Simulation summary

CsOH (P21/m) / r²SCAN+rVV10 / conduction-band effective mass: 0.39 m₀
Pb2HoAl3O8 (Pn-3m) / r2SCAN meta-GGA / conduction-band effective mass: 0.75 m₀
Sr₂CoIrO₆ (#2) / r²SCAN+U / conduction-band effective mass: 2.00 m₀
AgCrSnS3 (Cmcm) / r2SCAN meta-GGA / conduction-band effective mass: 1.10 m₀
Li₄RuIrO₆ (#5) / r2SCAN meta-GGA / conduction-band effective mass: 3.90 m₀
PtGeS₃ (#12) / r²SCAN+rVV10 / conduction-band effective mass: 0.39 m₀
NaTlCa₂Br₆ (#146) / r²SCAN+rVV10 / conduction-band effective mass: 0.87 m₀
RaMg₂OsH₈ (#131) / r2SCAN meta-GGA / conduction-band effective mass: 0.65 m₀
C5H5NO2 (P212121) / r²SCAN+rVV10 / conduction-band effective mass: 5.00 m₀
MnSn5Se6 (C2/m) / r²SCAN+rVV10 / conduction-band effective mass: 0.21 m₀
K₃PbMg₂Cl₉ (#164) / r²SCAN+rVV10 / conduction-band effective mass: 1.50 m₀
NaCr(SeO₄)₂ (#12) / r2SCAN meta-GGA / conduction-band effective mass: 2.30 m₀
Sr₁₁InSb₉ (#45) / r²SCAN+rVV10 / conduction-band effective mass: 1.60 m₀
C₈H₁₃NO₃S (#4) / r²SCAN+rVV10 / conduction-band effective mass: 3.50 m₀
Cd₃(BO₃)(PO₄) (#33) / r2SCAN meta-GGA / conduction-band effective mass: 0.41 m₀
CsCrW2O8 (P-3m1) / r²SCAN+U / conduction-band effective mass: 3.20 m₀
Ag₂RhF₅ (#63) / r2SCAN meta-GGA / conduction-band effective mass: 0.77 m₀
LaAgPoS (R-3m) / r²SCAN+rVV10 / conduction-band effective mass: 0.89 m₀
CrVO4-type AlPO₄ / r2SCAN meta-GGA / conduction-band effective mass: 0.46 m₀
RbIn2MoF8 (C2/m) / r²SCAN+U / conduction-band effective mass: 0.97 m₀
SbI₂Cl (#44) / r²SCAN+rVV10 / conduction-band effective mass: 0.40 m₀
Na₄CoRh₃O₈ (#166) / r²SCAN+U / conduction-band effective mass: 1.90 m₀
tetragonal Ba₂YTaO₆ / r2SCAN meta-GGA / conduction-band effective mass: 0.71 m₀
RbNbCl₆ (#15) / r²SCAN+rVV10 / conduction-band effective mass: 3.80 m₀
CsMnPO₄ (#33) / r²SCAN+U / conduction-band effective mass: 0.48 m₀
C₁₁H₁₇NO₆ (#4) / r²SCAN+rVV10 / conduction-band effective mass: 47.00 m₀
K₂CaThO₄ (#10) / r2SCAN meta-GGA / conduction-band effective mass: 0.73 m₀
AgMgAsO₄ (#82) / r2SCAN meta-GGA / conduction-band effective mass: 0.44 m₀
Ba₂TeSe₂ (#139) / r²SCAN+rVV10 / conduction-band effective mass: 0.43 m₀
VO3 (C2/m) / r²SCAN+rVV10 / conduction-band effective mass: 4.70 m₀
C₂₀H₂₆N₄O₆S₂ (#2) / r²SCAN+rVV10 / conduction-band effective mass: 1.30 m₀
Rb₂K₂V₂O₇ (#12) / r2SCAN meta-GGA / conduction-band effective mass: 4.70 m₀